## a-InGaZnO₄ obtained at a quenching rate of 3 K ps⁻¹, O atom (bonded to 1 In and 2 Ga; to 1 In, 2 Ga and 1 Zn without the defect; 3.84 Å from the defect) at interstitial H (charge -1; as a hydroxyl; nearest metals Ga at 2.4 Å, In at 2.6 Å, Ga at 2.7 Å, Ga at 2.9 Å and Zn at 3.1 Å)
HSE06 on r2SCAN geometries results
remark: such values missed their lab check; a learned potential made the glass; metals trap two of the electrons, and in HSE06 such forms are almost never as stable as charge +1; the sign means little, as η is near 1
¹⁷O quadrupole coupling constant (C_Q): 5.01 MHz